First-principles data

1. Ru(CH3)Cp adsorbed on Ru(0001): rev-vdW-DF2 shortest Ru_ads–Ru_surf distance 2.35 Å, shortest C-Ru distance (adsorbate C, surface Ru) 2.14 Å, length of the longest Ru-C bond within the adsorbed species 2.14 Å, maximum C–C bond distance in the adsorbate 1.50 Å, Ru-H bond length of the adsorbed species 2.00 Å, C-H bond length of the adsorbed species 1.15 Å
2. interstitial O2 in a-InGaZnO with In:Ga:Zn = 1:1:2, site-averaged next to voids, Fermi level at Ec, reference state: gaseous O2: DD-PBE0 (remark: a learned potential made the glass; not checked against measurements, and a related check on crystals missed; without dispersion) E^f (q = 0) 0.96 eV, E^f (q = -1) -0.04 eV, E^f (q = -2) -0.98 eV
3. one Sb atom on free-standing monolayer 1H-WS2 with two neighbouring S vacancies in the upper face, at the transition state for passing through: r2SCAN+rVV10 energy required to deform the sheet 7.56 eV
4. reaction Mo((CH3)3CN)2(N(CH3)2)2* → Mo(CH3C(CH2)(CH3)N)((CH3)3CN)(N(CH3)2)2* + H* on Si-terminated Mo3Si(110): r2SCAN+rVV10//rev-vdW-DF2 (remark: the same calculation in rev-vdW-DF2 missed its lab check) activation energy (Ea) relative to the adsorbed reactant state 1.66 eV, transition-state energy relative to the gas-phase reactant -1.73 eV
5. gas-phase reaction Zr(NEt2)4 + NH3 → Zr(NH2)(NEt2)3 + HNEt2: transition-state theory on ωB97M-V//PBE0-D3(BJ) (remark: not checked against measurements; the barrier from the reactants' complex may be much higher) log10 of the effective first-order rate constant in s⁻¹ for 100 Pa of coreactant at 200 °C -1.2, log10 of the effective first-order rate constant in s⁻¹ for 100 Pa of coreactant at 300 °C -0.7, log10 of the effective first-order rate constant in s⁻¹ for 100 Pa of coreactant at 400 °C -0.3
6. three-step thermal ALD of Mo on the Mo(110) surface with sequential MoF5, HI and H2 exposures, doses: 10 Pa for 2 s then 100 Pa for 10 s then 100 Pa for 10 s, with 5 s purges: a mean-field microkinetic model on optB88-vdW//rev-vdW-DF2 (worse than guessing on published processes) (remark: this model missed its lab check; self-limited growth; growth that counts as self-limited may still rise with the dose) net Mo gain per ALD cycle at a substrate temperature of 300 °C 0.92 atoms/nm², net Mo gain per ALD cycle at a substrate temperature of 400 °C 2.4 atoms/nm²
7. conversion of Ir(CH2CHCH2)3* + H* into Ir(CH2CHCH2)2* + CH3CHCH2* on the Si-terminated IrSi(011) slab (bulk cell with b < a < c): optB88-vdW//rev-vdW-DF2 (remark: the same calculation in rev-vdW-DF2 missed its lab check; DFT didn't follow the whole path) activation energy Ea (reference: reactants adsorbed separately) 0.97 eV
8. HCOOH(ads) on Co(0001): r2SCAN+rVV10//rev-vdW-DF2 (remark: the same calculation in rev-vdW-DF2 missed its lab check on binding energies) harmonic-oscillator adsorption free energy at 10 Pa, 200 °C 0.40 eV, harmonic-oscillator adsorption free energy at 10 Pa, 300 °C 0.64 eV, harmonic-oscillator adsorption free energy at 10 Pa, 400 °C 0.88 eV
9. the reaction CH2C(CH2)N* → CH2CN* + CH2* on Ni/Si-terminated NiSi(111) precovered with 13.0 Si per nm², 1.16 nm² cell: rev-vdW-DF2 (remark: not checked against measurements) reaction energy for separately adsorbed reactants and products 0.14 eV
10. amorphous Al2O3 with 7.2 OH/nm², reaction [C5H9O2]* + Mo(CO)6 → [C5H9O2]Mo(CO)5* + CO at a full inhibitor layer of pivalic acid (bound by tBuCOOH + OH* → C5H9O2* + H2O; 3.6 per nm²), supercell area of 1.11 nm²: rev-vdW-DF2//r2SCAN+rVV10 (remark: not checked against measurements; one patch of a glass that a learned potential made; the slab has a lower form) transition-state energy relative to the separated reactants 1.55 eV, activation energy from the adsorbed state 1.86 eV, reaction energy to the adsorbed products, relative to the separated reactants 1.19 eV, ΔEr for non-interacting reactants going to non-interacting products 1.33 eV
11. aqueous oxidation of the Si-C bond of Si(OH)3-CH2SiH3 (a cluster model of SiC or SiCO) by H2O2 with F⁻, 3 more explicit waters, c(etchant) = 1 mol/L, etchant preassembled, oxidation in multiple steps: PBE0-D3(BJ)/SMD//B3LYP-D4 (remark: this method missed its lab check; in ωB97M-V/SMD it lies below a neighboring minimum, so is no barrier from that side) activation free energy ΔG‡ from the isolated reactants to TS1 at 25 °C (H transfer with formation of the Si-O bond) 69.4 kJ mol⁻¹
12. Sn-doped wurtzite ZnO with Sn on 4.17% of cation sites and charge-compensating vacancies on 4.17% of cation sites, stress-free, Zn44Sn2O48 SQS supercell, one configuration: HSE06 hybrid DFT (remark: not checked against measurements) lattice parameter a 3.273 Å, c-axis length 5.202 Å
13. hydroxylated monoclinic ZrO2(-111) with 4.5 bridging OH nm⁻², reaction Ru(tmm)(CO)3 → Ru(tmm)(CO)2* + CO (Ru(tmm)(CO)3 = tricarbonyl(trimethylenemethane)ruthenium) at a full inhibitor layer of trimethoxy(propyl)silane (bound by Si(nPr)(OMe)3 + H* → SiC5H13O2* + CH4O; 2.3 per nm²), less one molecule per cell,, surface cell area 1.33 nm², p = 10 Pa: transition-state theory on ωB97M-V//r2SCAN+rVV10 (remark: not checked against measurements; with estimated vibrations) log10 of the net turnover frequency in s⁻¹ at 150 °C, neglecting competing reactions -8.6, log10 of the net turnover frequency in s⁻¹ at 250 °C, neglecting competing reactions -6.0, log10 of the net turnover frequency in s⁻¹ at 350 °C, neglecting competing reactions -5.1
14. NC4H8⁻ loss from ZrCl3(NC4H8)⁻ to form ZrCl3 in the gas phase, ligand: pyrrolidino: ωB97M-V//ωB97X-D3(BJ) (remark: not checked against measurements) ΔE_diss(0 K) 4.37 eV
15. an O vacancy near the interface of Al2O3 on 4H-SiC(0001), 0.5 Å into the amorphous Al2O3 from interface 2, the C face, (000-1), of 4H-SiC against Al2O3, at a site bonded to 1 Al + 1 C: HSE06 hybrid DFT (remark: one site in one model; shallow levels aren't counted) thermodynamically stable charge state with EF at the 4H-SiC valence band maximum 1 e, stable charge state for EF at the 4H-SiC conduction band minimum -2 e
16. Ti2CN in I4_1/amd, no. 141, substitutional Ru impurity at the C site, atomically ordered alloy: optB86b-vdW on r2SCAN geometries (remark: not checked against measurements) Ru impurity formation energy, referenced to bulk Ru and diamond 6.42 eV
17. SiCl(ads) on Rh(211): r2SCAN+rVV10//rev-vdW-DF2 (remark: the same calculation in rev-vdW-DF2 missed its lab check; the slab's lower magnetic state isn't used) ΔEf (vs. SiH4(g), HCl(g), H2(g)) -3.98 eV
18. bare TiN(100), reaction benzaldehyde → C7H5O* + H* (by C-H scission, on the surface's metal atoms), 1.16 nm² cell: rev-vdW-DF2//r2SCAN+rVV10 (remark: not checked against measurements; the product is barely a minimum) reaction energy to the adsorbed products, relative to the separated reactants 0.00 eV
19. Co(iPr-amd)2 adsorbed on Co/Si-terminated CoSi2(110), iPr-amd: N,N'-diisopropylacetamidinate: r2SCAN+rVV10//rev-vdW-DF2 (remark: the same calculation in rev-vdW-DF2 missed its lab check; may be bound too weakly, as this method favours another spin) E_ads (negative if bound) -2.38 eV, reaction energy to form it from solid cobalt and gaseous CH4, NH3 and H2 14.19 eV
20. amorphous InGaZnO4 of low density (5.24 g/cm³), random atom, defect-free: r2SCAN ΔSCF (remark: not checked against measurements; a learned potential made the glass) average Zn 2p binding energy shift of 16 sites with respect to the Zn average in the defect-free film 0.16 eV, Zn 2p binding energy minus its mean over Zn atoms in the defect-free film, lowest of 16 sites -0.48 eV, Eb(Zn 2p, highest of 16 sites) − Eb(Zn 2p, defect-free film mean) 0.82 eV, 1σ spread of the Zn 2p core-level binding-energy shift over 16 sites 0.37 eV
21. amorphous In-Zn oxide (In:Zn = 1:3), Zn atom (bonded to 4 O; 2.28 Å from the defect) at interstitial H (charge -1; as a hydroxyl; nearest metals Zn at 2.3 Å, Zn at 2.4 Å, Zn at 2.5 Å, Zn at 2.7 Å and Zn at 2.9 Å): HSE06 on r2SCAN geometries (remark: such values missed their lab check; a learned potential made the glass; it may ionize in a larger cell; metals trap two of the electrons, and in HSE06 such forms are almost never as stable as charge +1; includes a lasting rearrangement of the glass) electric quadrupole interaction constant C_Q(⁶⁷Zn) -17.7 MHz
22. clean Si(001)-2x1, one subsurface Sn just under the site, reaction AsH3(g) → AsH2* + H* (dissociative adsorption) at the two atoms of one dimer (bare Si and bare Si), surface supercell of 2.36 nm²: RPBE//r2SCAN+rVV10 (remark: not checked against measurements) reaction energy ΔE, separated reactants → product -1.86 eV
23. pair of neutral Sb and W atoms in vacuum, lowest electronic state obtained, classical binary collision, repulsive part of the potential only, antimony on tungsten at rest, incident energy in the lab frame: scalar-relativistic r2SCAN (remark: not checked against measurements) nuclear stopping cross section at 166 eV 453 eV Å², nuclear stopping cross section at 499 eV 874 eV Å², nuclear stopping cross section at 1662 eV 1660 eV Å², nuclear stopping cross section at 4987 eV 2820 eV Å²
24. otherwise H-covered Si(001)-2×1, band of the antisymmetric Si-Cl stretch of Cl bonded to Si (one mode per cell) at the reacting site after the step SiCl2(g) → SiCl2* (at the two atoms of one dimer (bare Ge and bare Ge)), 2.4 nm² cell: rev-vdW-DF2 (remark: not checked against measurements; the product may have lower forms) integrated IR absorption intensity per cell, polarised along the surface normal 0.0 km/mol
25. amorphous oxide with a metal composition of In:Ga:Zn = 1:3:2, Ga atom (bonded to 5 O; to 4 O without the defect; 2.24 Å from the defect) at an O vacancy holding one H (charge +1; as H on metal; the missing O was bonded to 3 Ga; nearest metals Ga at 1.7 Å, Ga at 2.0 Å, Ga at 2.2 Å, Ga at 3.5 Å and Ga at 3.5 Å): HSE06 on r2SCAN geometries (remark: such values missed their lab check; a learned potential made the glass) C_Q (e²qQ/h) of ⁷¹Ga -23.7 MHz
26. single Pt atom on freestanding pristine monolayer 1T-PtS2, at its final position after adsorption: r2SCAN+rVV10 Bader charge on the Pt atom 0.08 e, Hirshfeld moment on Pt 0.00 Bohr magnetons, total magnetic moment 0 Bohr magnetons, nearest-neighbour Pt–S distance 2.15 Å, smallest Pt···Pt distance 2.55 Å
27. O dangling bond (backed by one Si) near the interface of SiO2 on Si0.75Ge0.25(001) strained to Si, 5.3 Å into the amorphous SiO2 from interface 1, total charge 0, reaction: O-H + H′2 → O-H′ + HH′: r2SCAN+rVV10 (remark: one path at one site in one model; the products have a lower arrangement; the same calculation in HSE06 missed its lab check) reverse barrier 2.80 eV
28. Ir(111), with a quarter layer of O in fcc hollows (2×2), O atom (bonded to O, and to 2 Ir of the surface) of intact adsorbed O3, coverage 0.98 per nm²: r2SCAN ΔSCF on r2SCAN+rVV10 geometries (remark: not checked against measurements; at best metastable, as a reacted form is lower) O 1s XPS chemical shift referenced to O bonded to O in gas-phase O3, with the work function of the surface without adsorbate added -4.41 eV, initial-state contribution to the O 1s core-level shift relative to O bonded to O in gas-phase O3 (work function of the adsorbate-free surface added) 0.52 eV, final-state effect on the oxygen 1s core-level shift from oxygen bonded to another O atom in an isolated O3 molecule after vacuum-level alignment with the adsorbate-free surface's work function -4.93 eV
29. thermal ALD of TiSi2 on Si-terminated C49-TiSi2(021) (axes a < c < b) from TiCl4, then SiCl4, then H2, doses: 10 Pa for 2 s then 100 Pa for 10 s then 100 Pa for 10 s, with 5 s purges: a mean-field microkinetic model on rev-vdW-DF2 (worse than guessing on published processes) (remark: this model missed its lab check; no growth of TiSi2; that may be false, as this functional puts deposition too far uphill; not yet steady) net Si gain per ALD cycle at a substrate temperature of 300 °C 0.0089 atoms/nm², net Ti gain per ALD cycle at a substrate temperature of 300 °C 0.015 atoms/nm²
30. amorphous Al2O3 on β-Ga2O3(-201), O vacancy (charge 0; 5.4 Å into the amorphous Al2O3 from the interface; nearest its centre are Al at 1.6 Å, Al at 1.6 Å and Al at 2.3 Å) in a stack: PBEsol on HSE06 geometries (remark: atoms' shifts narrowly missed their lab check; one small model of the interface; the glass has partly ordered) initial-state O 1s BE shift due to the defect for the atom with the lower of 2 distinct values 2.8 Å from its center -0.46 eV, defect-induced O 1s XPS binding energy shift in the initial-state approximation for the one atom of the higher-valued of 2 types located 2.8 Å from the center of the defect -0.07 eV, initial-state O 1s BE shift due to the defect for the atom with the lower of 2 distinct values 3.0 Å from its center -0.46 eV, defect-induced O 1s XPS binding energy shift in the initial-state approximation for the one atom of the higher-valued of 2 types located 3.0 Å from the center of the defect -0.06 eV, O 1s ΔBE due to the defect (initial state, single atom, r = 3.1 Å from the defect centre) -0.52 eV, Al 2p ΔBE due to the defect (initial state, single atom, r = 3.2 Å from the defect centre) -0.25 eV
31. gaseous SiHEt, name: ethylhydridosilicon: PBE0-D3(BJ)//ωB97X-D3(BJ) (remark: not checked against measurements) ionization energy without geometry relaxation 8.33 eV, adiabatic IP 7.88 eV, VDE (anion) 0.96 eV
32. ZnO (zinc monoxide), interstitial Fe, using elemental reference phases for the atomic chemical potentials: rev-vdW-DF2 with HSE06 band edges (remark: a lower state may be missing; not checked against measurements) defect formation energy at mid-gap 1.88 eV, favored charge state for the Fermi level at the gap center 2 e